HSE06 run on trigonal Mn6CN2 (space group P-31m, #162), neutral N interstitial, 27-atom cell, μ_i = μ_i(pure element) (remark: doubtful: it includes the strain energy of another functional's geometry) finished: defect formation energy = 1.8 eV